{"compound": "cubic zirconia", "system": "(3 3 1) slab, top layer O, then Zr, from the bulk band edges", "method": "r2SCAN", "ionization energy [eV]": 6.2}